First-principles data

Crystal, Symmetry, System, Theory, Quadrupolar coupling constant χ of oxygen-17 [MHz], net unpaired spin inside the atomic Voronoi polyhedron [electrons]
monoclinic ZrO2, "P21/c, monoclinic", "pair made of a F atom occupying an O lattice site and a Nb atom occupying a Zr lattice site, charge +1, spin 1/2, on the O site with 3 Zr at a mean 2.09 Å, about C1 symmetry, nucleus: O with 1 Nb at 2.08 Å and 3 Zr at 2.19 to 2.29 Å, 2.08 Å from the atom with the most spin", r2SCAN on HSE06 geometries, -1.66, 0.031